Computed values

* the gas-phase oxidative addition RhCl(PF3)2 + H2O → RhH(OH)Cl(PF3)2: ωB97X-D3(BJ) activation entropy at 298 K and 1 bar (from separated reactants, singlet path) -154.1 J/(mol K), zero-point contribution to the activation enthalpy (from separated reactants, singlet path) -1.3 kJ/mol
* C interstitial near SiO2 on polar-face 4H-SiC, Si face ((0001)) of 4H-SiC under SiO2, 0.5 Å into the 4H-SiC from interface 1, q = +2: bonded to 2 C + 1 Si, q = -2: bonded to 1 C + 3 Si: HISS (remark: one site in one model; a lower state of another sort isn't counted; its depth differs with its charge; the same calculation in HSE06 missed its lab check) effective correlation energy U (charge -1) 0.95 eV
* adsorbed atomic silicon on Si/Ti-terminated Ti5Si3(0001), surface cell area 1.44 nm²: r2SCAN+rVV10//rev-vdW-DF2 (remark: not checked against measurements; run without spin, with rev-vdW-DF2's change with spin added; the program warned about an electronic state) mean formation energy per adsorbate (0.7 per nm², against SiH4(g) and H2(g)) -0.38 eV, mean formation energy per adsorbate (2.1 per nm², against SiH4(g) and H2(g)) -0.34 eV, mean formation energy per adsorbate (4.2 per nm², against SiH4(g) and H2(g)) -0.31 eV, mean formation energy per adsorbate (6.3 per nm², against SiH4(g) and H2(g)) -0.31 eV, mean formation energy per adsorbate (16.7 per nm², against SiH4(g) and H2(g)) -0.32 eV
* InGaZnO4 in P2/m, Zn on Ga's site, with its cations ordered, in its lowest form at each charge: hybrid DFT (HSE06) (remark: the supercell may bias an open shell's anisotropy; not checked against measurements) lowest principal value of the elastic dipole (positive if it expands the crystal) (charge +1, Fermi level at the valence band top) 5.5 eV, middle principal value of the elastic dipole (positive if it expands the crystal) (charge +1, Fermi level at the valence band top) 7.5 eV, highest principal value of the elastic dipole (positive if it expands the crystal) (charge +1, Fermi level at the valence band top) 8.9 eV